First-principles data

At the binary-encounter-Bethe (BEB) theory on G0W0 levels//ωB97X-D3(BJ) level, gaseous AlMe2(nBu) (name: butyldimethylaluminium) (remark: not checked against measurements) shows a total cross section for ionization by electron impact at 70 eV of 21.9 Å², a total cross section for ionization by electron impact at 100 eV of 21.0 Å², a total cross section for ionization by electron impact at 200 eV of 16.2 Å², a total cross section for ionization by electron impact at 500 eV of 9.28 Å² and a total cross section for ionization by electron impact at 1000 eV of 5.57 Å².
At the r2SCAN on HSE06 geometries level, Ti-site Mn (MnTi) in anatase titanium(IV) oxide (spin-3/2 center with net charge 0 and nearly D_2d geometry) shows a net spin magnetization summed over all Mn sites of 2.78 electrons, a net spin magnetization summed over all O sites of 0.14 electrons and a net spin magnetization summed over all Ti sites of 0.07 electrons.
According to r²SCAN, bulk ZnSe (F-43m) in which P substitutes for 6.25% of the Se (N_P = 1.4×10²¹ cm⁻³) (periodic dopants in charge state q = 0, undoped lattice parameters from r2SCAN, w/o SOC) (remark: the same calculation in HSE06 missed its lab check) has a BM shift (undoped host, RBA, same hole density p) of 0.428 eV, an optical m* (undoped host, RBA, same hole density p) of 0.717 mₑ and a ħω_p (unscreened, undoped host in the RBA, equal hole density) of 1.63 eV.
At the transition-state theory on PBEsol level, a single Sb adatom at an A step (with a square microfacet) of Ru(0001) (remark: the same calculation in r2SCAN+rVV10 missed its lab check on barriers) shows a step-down hop rate per path at 25 °C of 33000 s⁻¹, a step-down hop rate per path at 100 °C of 1.1e+06 s⁻¹, a step-down hop rate per path at 250 °C of 6.5e+07 s⁻¹ and a step-down hop rate per path at 400 °C of 6e+08 s⁻¹.
According to B3LYP-D4/C-PCM, the first intermediate in the aqueous cleavage of the Sc-O bond of Sc(OH)2(H2O)-OSi(OH)3 (a cluster model of a silicate of Sc) by F⁻ (3 further explicit waters, etchant at 1 mol/L, a path on which the metal first binds the new group; at this point: with the bond whole and a new group other than water on the metal) has a length of the Sc–O bond to the leaving group of 2.099 Å, a length of the new Sc-F bond of 1.977 Å and an angle between the newly formed bond and the leaving-group bond of 164 deg.
At the rev-vdW-DF2 level, the band of the symmetric N-H stretch of NH2 bonded to Si (2 modes per cell) at the reacting site after the step N-H* + HfCl4 → N-HfCl3* + HCl on α-cristobalite SiO2(101) with 4.9 NH2 per nm² (1.6 nm² cell) (remark: one of several forms of this termination; the product may have lower forms) shows a mean length of the bonds involved in the stretch of 1.024 Å.
At the ωB97M-V/SMD//B3LYP-D4 level, H2F3⁻-induced splitting of Si(OSiH3)3-OH (SiO2 model cluster) at its Si–O bond under aqueous conditions (3 additional explicit water molecules, 1 M etchant, associative mechanism) (remark: this method missed its lab check) shows a free energy of the pre-reaction complex with respect to the isolated reactants at 25 °C of 25.2 kJ/mol.
At the r2SCAN on HSE06 geometries level, Al-site Ti adjacent to Al-site Zr (TiAl–ZrAl) in wurtzite aluminium nitride (charge -1, spin 1/2, about Cs symmetry, nucleus: N with 3 Al at 1.87 to 1.89 Å, 1 Ti at 2.09 Å and 1 Zr at 2.59 Å, 2.59 Å from the atom with the most spin) (remark: the ground state is unsure) shows a local spin population from Voronoi analysis of 0.046 electrons.
At the r²SCAN level, C-site P adjacent to a C interstitial (P_C–C_i) in 4H-carborundum (at the h site of C, total magnetic moment 0 μ_B for q = +1 and 1 μ_B for q = 0) (remark: may be a broken-symmetry spin state; it has rearranged away from the named sites; such energies were too low in their lab check) shows an E_em^vert (e⁻ capture, initial q = +1) of 0.30 eV, a vertical photoionization energy for electron emission from charge state 0 of 2.01 eV, a vertical emission energy for recombination of a valence band hole with the defect in charge state 0 of 0.60 eV and an optical ionization energy (vertical) for hole detrapping from charge +1 of 2.31 eV.
At the HSE06-D3(BJ)//r2SCAN+rVV10 level, the etch step (*Ge)2(*SiH)GeH + I(g) → (*Ge)2(*SiH)Ge• + HI(g) (I• taking H) on Si0.5Ge0.5(100)-(2×1), with one H on each dimer atom (1.22 nm² cell) (remark: not checked against measurements; one random arrangement of the alloy; without the halogen atom's spin-orbit coupling) shows an initial-state adsorption energy E_ads (negative values indicate binding) of -0.68 eV.
At the HSE level, an oxygen divacancy (VO–VO) in alpha-aluminum(III) oxide (M_tot = 1 μ_B at q = +1, M_tot = 0 μ_B at q = 0) (remark: such energies were too low in their lab check) shows an E_em^vert (e⁻ capture, initial q = +1) of 2.64 eV, a vertical photoionization energy for electron emission from charge state 0 of 4.99 eV, a vertical emission energy for recombination of a valence band hole with the defect in charge state 0 of 3.13 eV and an optical ionization energy (vertical) for hole detrapping from charge +1 of 5.48 eV.
According to LAK on r2SCAN geometries, an O atom (bonded to 2 Ga and 1 Zn; 3.53 Å from the defect) at interstitial H (charge +1; as a hydroxyl; nearest metals Ga at 2.5 Å, Ga at 2.5 Å, Ga at 2.8 Å, Zn at 3.1 Å and Zn at 3.3 Å) in amorphous Ga-Zn-O with Ga:Zn = 5:1 (remark: such values missed their lab check; a learned potential made the glass) has a nuclear quadrupole coupling constant C_Q of ¹⁷O of 4.76 MHz.